Calculations on M'-YTaO4 [P2/c] (-1% biaxial strain in the (010) plane) with r2SCAN meta-GGA yield an energy relative to the unstrained cell of 2.826 meV/atom and a mean in-plane stress, positive in tension of -3.735 GPa.

With CHGNet 0.3.0+D3(BJ) (machine-learned potential), we obtain for NaIn3P2Te2 [P-4m2] ((001) plane strained biaxially by -3%, remaining dimensions unchanged) a lowest optical phonon at the zone centre (negative if imaginary) of -31.78 cm⁻¹.

With HSE06 hybrid DFT, we obtain for VNb2W3 [P4/mmm] a density of states within about 0.2 eV of the Fermi level of 0.634 states/eV per atom.

With HISS+SOC, we obtain for HfW2C3 [P-3m1] (at the lattice parameters of HfNb2C3) a density of states within about 0.2 eV of the Fermi level of 0.408 states/eV per atom.

With GGA-PBEsol, we obtain for LaAgAl6 [P4/mmm] (at the lattice parameters of SrAgAl6) a resistivity from phonons at 300 K (in the basal plane) of 30.68 μΩ cm, a resistivity from phonons at 300 K (along c) of 53.25 μΩ cm, an electron-phonon coupling constant λ of 0.426 and an electrons' mean free path at 300 K of 7.048 nm.

With GGA-PBEsol, we obtain for MgZrIrIn [F-43m] (+1.5% uniaxial deformation along [110]) (remark: without LO-TO splitting) a highest zone-center phonon frequency of 297 cm⁻¹.

With HSE06+D3(BJ), we obtain for elemental phosphorus [P2/m] a density of states within about 0.2 eV of the Fermi level of 0.004 states/eV per atom.

Calculations on Lu3AlO [Pm-3m] with HSE06 hybrid DFT yield a computed band gap of 0.0 eV.

Calculations on MgCd2ZnSe4 [Pm] (at 2 GPa) with evGW@r²SCAN yield a computed smallest direct gap of 2.660 eV.

With SevenNet-l3i5 (machine-learned potential), we obtain for RbNa2CuO2 [I4/mmm] (remark: without LO-TO splitting) a highest zone-center phonon frequency of 613 cm⁻¹.

Calculations on LiHF [C2/m] with AFQMC yield a cohesive energy of 3.712 eV/atom.

With HSE06 hybrid DFT, we obtain for LiSr2CuAs2 [P-6m2] a computed band gap of 1.3 eV.